Computed values

Task: estimate the PBEsol result for ScGaB2N4 (space group P-42m).
Answer: static dielectric constant 14.1

Q: What does GW (G₀W₀@PBE) give for GaAlN2 (space group P3m1)?
A: The calculated band gap is 4.05 eV.

Experimentally, RhTe2 (Pa-3) has a band gap of 0 eV (pyrite type, a metal, no gap).
Task: estimate the HSE06 result for pyrite-type rhodium ditelluride.
Answer: calculated band gap 0.00 eV

Q: What does PBEsol give for cubic perovskite cesium tin trichloride?
A: The Poisson's ratio (Hill average) is 0.324, the longitudinal speed of sound in a polycrystal is 3.373 km/s, the transverse speed of sound in a polycrystal is 1.723 km/s and the elastic Debye temperature is 177.8 K.

Task: estimate the PBEsol result for ordered RbBr0.5Cl0.5 (space group P4/mmm, no. 123).
Answer: calculated band gap 4.33 eV

Q: What does PBE give for InAu3O2 (space group Pmma, no. 51)?
A: The lowest optical phonon at the zone centre (negative if imaginary) is 14.80 cm⁻¹.

Task: estimate the MACE-MPA-0 (machine-learned potential) result for Ta2WTiSi4 (space group Pmm2, no. 25).
Answer: formation energy -0.22 eV/atom

Task: estimate the PBEsol result for ordered Hf0.75Ti0.25B (space group Cmmm, no. 65) (under 6 GPa pressure).
Answer: density of states within about 0.2 eV of the Fermi level 0.511 states/eV per atom